| Formula | Space group | System | Method | Result |
|---|---|---|---|---|
| ordered W₀.₅Mo₀.₅S₁.₇₅Te₀.₂₅ | Pm, no. 6 | Fe-on-Mo substitution (next to 5 S and 1 Te), on 1 of 4 sublattice sites | TASK | net spin magnetization integrated over the cell 2 μ_B; largest atomic spin magnetic moment 2.949 μ_B |
| Ta4MoSi3C8 | P3m1 | neutral C vacancy (site 4 of 8), 48-atom cell, from the pure elements | PET-OMat-S (machine-learned potential) | defect formation energy 1.0 eV |